Computed values

Sm5CuBi3 in P63/mcm was studied in DFT (PBEsol), where its energy to lift an f electron into the empty bands, in the Hubbard-I limit equals 5.6 eV.